Ta substituting for Si at the (112)[1-10] symmetric tilt grain boundary in C11b WSi2 (substituting on the most compressed Si site, one solute atom per 0.82 nm²) was studied in r²SCAN (remark: not checked against measurements), where its segregation energy from a substitutional site in bulk WSi2 (negative if bound) equals -0.32 eV.